DFT results

At the r2SCAN + Boltzmann transport with a constant mean free path level, YZnGe in P63/mmc (r2SCAN structure) (remark: this method missed its lab check; the mean Hall coefficient's sign depends on the scattering that is assumed; the bands' parts of the mean Hall coefficient nearly cancel, so unequal scattering could change even its sign) shows an ordinary RH (B ∥ a, B → 0, 295 K) of -6.75 ×10⁻¹⁰ m³/C, a low-field ordinary Hall coefficient RH at 295 K for B ∥ c of -3.90 ×10⁻¹⁰ m³/C and a 295 K ordinary Hall coeff. (low field, avg. over directions, − for electrons, + for holes) of -5.80 ×10⁻¹⁰ m³/C. At the r2SCAN+SOC + Boltzmann transport with a constant relaxation time level, YAu in Cmcm (r2SCAN structure, axes a < c < b) (remark: the same calculation in r2SCAN missed its lab check on Hall coefficients for a constant mean free path; the mean Hall coefficient's sign depends on the scattering that is assumed) shows an ordinary RH (B ∥ a, B → 0, 295 K) of -6.78 ×10⁻¹⁰ m³/C, a low-field Hall coefficient R0 for H ∥ b at T = 295 K of 1.43 ×10⁻¹⁰ m³/C, a low-field ordinary Hall coefficient RH at 295 K for B ∥ c of 4.72 ×10⁻¹⁰ m³/C and a 295 K ordinary Hall coeff. (low field, avg. over directions, − for electrons, + for holes) of -0.211 ×10⁻¹⁰ m³/C. According to LAK + Boltzmann transport with a constant mean free path, Zn3Ni2Ca in P6/mmm (after r2SCAN structural relaxation) (remark: the same calculation in r2SCAN missed its lab check; may not be converged; so anisotropic that a polycrystal's value can lie far from the mean) has an ordinary RH (B ∥ a, B → 0, 295 K) of 2.02 ×10⁻¹⁰ m³/C, a low-field ordinary Hall coefficient RH at 295 K for B ∥ c of 1.81 ×10⁻¹⁰ m³/C and a 295 K ordinary Hall coeff. (low field, avg. over directions, − for electrons, + for holes) of 1.95 ×10⁻¹⁰ m³/C. According to HSE06 + Boltzmann transport with a constant mean free path, LuNiGe in Pnma (r2SCAN structure, axes b < a < c) (remark: the same calculation in r2SCAN missed its lab check; so anisotropic that a polycrystal's value can lie far from the mean) has an ordinary RH (B ∥ a, B → 0, 295 K) of 3.92 ×10⁻¹⁰ m³/C, a low-field Hall coefficient R0 for H ∥ b at T = 295 K of 1.15 ×10⁻¹⁰ m³/C, a low-field ordinary Hall coefficient RH at 295 K for B ∥ c of 2.40 ×10⁻¹⁰ m³/C and a 295 K ordinary Hall coeff. (low field, avg. over directions, − for electrons, + for holes) of 2.49 ×10⁻¹⁰ m³/C.